[r2SCAN] Ba(H2PO4)2 (Pccn): average electron effective mass = 0.51 mₑ
[r2SCAN+U] FrFeMo2O8 (P-3): average electron effective mass = 4.10 mₑ
[r2SCAN] FrCuF5 (Immm): average electron effective mass = 0.81 mₑ
[r2SCAN+rVV10] Cs2Sb (Pnma): average electron effective mass = 0.47 mₑ
[r2SCAN] BaGd2ZnO5 (Pnma): average electron effective mass = 1.20 mₑ
[r2SCAN+U] magnesium manganite (Cc): average electron effective mass = 2.40 mₑ
[r2SCAN+U] SrFe2(P2O7)2 (P-1): average electron effective mass = 41.00 mₑ
[r2SCAN+rVV10] Nd(NO3)3·6H2O (P-1): average electron effective mass = 23.00 mₑ
[r2SCAN+rVV10] C6H17AsN2O5 (P-1): average electron effective mass = 0.90 mₑ
[r2SCAN+rVV10] C26H6F4N4S4 (P-1): average electron effective mass = 1.70 mₑ
[r2SCAN] BaBe(AsO4)F (Cc): average electron effective mass = 0.55 mₑ
[r2SCAN] K3ThF7 (Cm): average electron effective mass = 0.75 mₑ
[r2SCAN+rVV10] C7H10ClN (Pca21): average electron effective mass = 2.60 mₑ
[r2SCAN+U] Cs3FeO3 (P21/c): average electron effective mass = 0.77 mₑ
[r2SCAN] Cs2PuO4 (I4/mmm): average electron effective mass = 4.70 mₑ
[r2SCAN] Rb2Pd3PtO6 (R-3m): average electron effective mass = 5.10 mₑ
[r2SCAN] Pm(SeO3)F (P21/m): average electron effective mass = 2.10 mₑ
[r2SCAN+rVV10] C15H21BrO (P21): average electron effective mass = 6.70 mₑ
[r2SCAN+U] La3Al2CrO9 (P-3m1): average electron effective mass = 0.61 mₑ
[r2SCAN+rVV10] C6H10Cu4I4N8S2 (P-1): average electron effective mass = 13.00 mₑ
[r2SCAN] MgAlBO4 (Pnma): average electron effective mass = 0.47 mₑ
[r2SCAN] Tl2CeCu2S4 (C2/m): average electron effective mass = 23.00 mₑ
[r2SCAN+rVV10] yttrium(III) telluride (P-1): average electron effective mass = 0.66 mₑ
[r2SCAN+rVV10] Rb3N2F9 (P321): average electron effective mass = 2.90 mₑ
[r2SCAN+U] Mn3VO6 (Cmc21): average electron effective mass = 2.60 mₑ
[r2SCAN+rVV10] C14H8Cd3N10S6 (P-1): average electron effective mass = 30.00 mₑ
[r2SCAN+rVV10] CsK2InBr4 (P2/m): average electron effective mass = 0.69 mₑ
[r2SCAN+U+rVV10] K6NiBr8 (Fm-3m): average electron effective mass = 6.70 mₑ
[r2SCAN+rVV10] IrSeCl (P3m1): average electron effective mass = 0.90 mₑ
[r2SCAN+rVV10] Tl2NbOF5 (I4mm): average electron effective mass = 11.00 mₑ
[r2SCAN] Ba2Zn7F18 (P-1): average electron effective mass = 0.50 mₑ
[r2SCAN] ZrTiIr2Sb2 (Pm): average electron effective mass = 0.72 mₑ